Simulation summary

- Tl₄In₂Se₅ (#14): a learned potential, Reuss's bound at 300 K, on a structure that the potential relaxed and DFT didn't MLIP-predicted bulk modulus (Reuss average) at 300 K 24.3 GPa
- Ag₂SnTe₃ (#71): a learned potential, Reuss's bound at 300 K, on a structure that the potential relaxed and DFT didn't MLIP-predicted bulk modulus (Reuss average) at 300 K 57.1 GPa
- Tl₂In₂Se₃ (#14): a learned potential, Reuss's bound at 300 K, on a structure that the potential relaxed and DFT didn't MLIP-predicted bulk modulus (Reuss average) at 300 K 28.1 GPa
- B1 ScAs: a learned potential, Reuss's bound at 300 K, on a structure that the potential relaxed and DFT didn't MLIP-predicted bulk modulus (Reuss average) at 300 K 93.3 GPa
- Zr₄O (#64): a learned potential, Reuss's bound at 300 K, on a structure that the potential relaxed and DFT didn't MLIP-predicted bulk modulus (Reuss average) at 300 K 126.3 GPa
- SrYMgZr2N5 (R3m): a learned potential, Reuss's bound at 300 K, on a structure that the potential relaxed and DFT didn't MLIP-predicted bulk modulus (Reuss average) at 300 K 164.7 GPa
- HfTaW2 (R3m): a learned potential, Reuss's bound at 300 K, on a structure that the potential relaxed and DFT didn't MLIP-predicted bulk modulus (Reuss average) at 300 K 216.6 GPa